FePtPd3Ir3 (Pmm2) (uud spin arrangement) was studied in LDA, where its density of states within about 0.4 eV of the Fermi energy equals 1.159 states/eV per atom, its spin polarisation in the vicinity of the Fermi level equals 1.25 %, its highest spin magnetic moment among all atomic sites equals 2.569 μ_B and its relative energy ΔE (FM start = 0) equals -32.08 meV per Fe atom.
SrPt2GaAl (I-4m2) was studied in PBEsol, where its density of states within about 0.2 eV of the Fermi energy equals 0.463 states/eV per atom, its shear modulus (VRH average) equals 27.19 GPa, its aggregate Young's modulus Y (VRH) equals 74.99 GPa, its elastic stiffness coefficient c11 equals 125.2 GPa, its elastic stiffness coefficient c12 equals 83.61 GPa and its elastic stiffness coefficient c13 equals 93.50 GPa.
Within r2SCAN, Ca3Cu3Ga6Sn2Si (C2) (at 9 GPa) is found to have a volume of 17.6 Å3/atom.
Within PBEsol, Ru3Ga2B2 (Cmmm) (in the unit cell of Ru3Al2B2) is found to have a density of states within about 0.2 eV of the Fermi energy of 0.452 states/eV per atom, a shear modulus (VRH average) of 73.35 GPa, an aggregate Young's modulus Y (VRH) of 201.4 GPa, a polycrystalline Poisson's ratio ν (Hill average) of 0.373, a v_L (polycrystal) of 6.030 km s⁻¹ and a polycrystalline shear wave velocity of 2.712 km s⁻¹.